Simulation summary

Crystal & Symmetry & Case & expt. & Functional & Remark & Result \\
\hline
half-Heusler HfNiSn & - & temperature: 300 & thermal conductivity 7 W/(m K) (half-Heusler, MgAgAs type, 298 K) & Boltzmann equation in r2SCAN & - & average lattice thermal conductivity at 300 K from the Boltzmann transport equation with r2SCAN 19.07 W/mK; r2SCAN BTE phonon thermal conductivity κph in the direction of poorest heat conduction at 300 K 19.07 W/mK; lattice thermal conductivity anisotropy ratio κ_max/κ_min at 300 K (BTE, r2SCAN) 1.00; mean phonon Γ/ω at 300 K (r2SCAN BTE) 0.53 %; Wigner coherence term as a fraction of the total lattice thermal conductivity at 300 K (r2SCAN, Boltzmann transport) 0.41 % \\
hexagonal V5Si3N & P6_3/mcm & temperature: 300 & - & Boltzmann equation in r2SCAN & without scattering by electrons; metallic, and in good metals electrons carry most of the heat; the lattice part leaves out scattering by electrons, so may be too high & average lattice thermal conductivity at 300 K from the Boltzmann transport equation with r2SCAN 17.59 W/mK; r2SCAN BTE phonon thermal conductivity κph in the direction of poorest heat conduction at 300 K 15.78 W/mK; lattice thermal conductivity anisotropy ratio κ_max/κ_min at 300 K (BTE, r2SCAN) 1.34 \\
tetragonal TbTiSi & P4/nmm & temperature: 300 & - & Boltzmann equation in r2SCAN & without scattering by electrons or spins; metallic, and in good metals electrons carry most of the heat; the lattice part leaves out scattering by electrons, so may be too high & average lattice thermal conductivity at 300 K from the Boltzmann transport equation with r2SCAN 14.00 W/mK; r2SCAN BTE phonon thermal conductivity κph in the direction of poorest heat conduction at 300 K 11.59 W/mK; lattice thermal conductivity anisotropy ratio κ_max/κ_min at 300 K (BTE, r2SCAN) 1.31 \\
rhombohedral Y4GeS3 & R-3m & temperature: 300 & - & Boltzmann equation in r2SCAN & without scattering by electrons; metallic, and in good metals electrons carry most of the heat; the lattice part leaves out scattering by electrons, so may be too high & average lattice thermal conductivity at 300 K from the Boltzmann transport equation with r2SCAN 9.96 W/mK; r2SCAN BTE phonon thermal conductivity κph in the direction of poorest heat conduction at 300 K 7.43 W/mK; lattice thermal conductivity anisotropy ratio κ_max/κ_min at 300 K (BTE, r2SCAN) 1.51 \\